Computed values

| crystal | space group | functional | remark | effective mass of electrons [m₀] |
|---|---|---|---|---|
| Si₃CO₈ | P1, No. 1 | DFT-HSE06 | - | 0.58 |
| Ca₄AsSe₂Cl | I4/mmm, No. 139 | DFT-PBEsol | doubtful | 0.39 |
| MgCd₂ZnS₄ | Pm, No. 6 | DFT (LDA) | - | 0.16 |
| ScCdAlO₄ | R3m, No. 160 | DFT-PBEsol | - | 0.44 |
| Ba₂Al₃GaTe₈ | P4̄2m, No. 111 | HISS | - | 0.30 |
| ZnScGaS3Te | P1 | DFT-r2SCAN | - | 1.12 |
| HfPt2S2Se4 | Cm | r²SCAN+D3(BJ) | - | 0.43 |
| Al₃P₂As | Pmm2, No. 25 | DFT-r2SCAN | - | 0.31 |
| Rb₂SrMgSb₂ | P4̄m2, No. 115 | AK13 | - | 0.39 |
| Y2ScGaN4 | R3m | DFT-r2SCAN | - | 0.33 |
| MgPb2S2Se | I4/mmm | HLE16 | - | 0.32 |
| ordered Lu₂Te₀.₅S₂.₅ | Pm, No. 6 | DFT-r2SCAN | - | 0.65 |
| CsRbHgO₂ | I4mm, No. 107 | DFT-PBEsol | doubtful | 0.80 |
| Sc₂InAlN₄ | R3m, No. 160 | rev-vdW-DF2 | - | 0.43 |
| Ac₄N₂SeO₂ | C2/m, No. 12 | DFT-PBEsol | - | 0.41 |
| CsRbYInO4 | P2/m | mTASK | - | 0.41 |
| CaCdZnO₃ | P2₁/m, No. 11 | DFT-r2SCAN | - | 0.26 |
| AlSiTe | R-3m | HLE17 | - | 0.19 |
| LiSr2NTe | P4/mmm | r²SCAN-L | doubtful: the gap is so narrow that the bands may be inverted | 0.21 |
| Ga5Al3TeSe7 | P3m1 | HSE06+D3(BJ) | - | 0.47 |
| RbZnP | P6̄m2, No. 187 | DFT-r2SCAN | - | 0.18 |
| Pb2Cd2SSe3 | Pm | DFT-PBEsol | doubtful | 0.20 |
| K₂SnHfTeSe₃ | Pm, No. 6 | DFT-r2SCAN | doubtful | 0.51 |
| Au₂Al₂SeS₃ | Cm, No. 8 | DFT-r2SCAN | - | 0.49 |